Within GGA-PBEsol, Rb2AgInF6 (space group Fm-3m, No. 225) (remark: without LO-TO splitting) is found to have a highest zone-center phonon of 491 cm⁻¹. Experimentally, BaO (rocksalt, Fm-3m) has a band gap of 4.0 eV. NiAs-type BaO (space group P63/mmc, No. 194) was studied in TASK, where its calculated band gap equals 3.85 eV.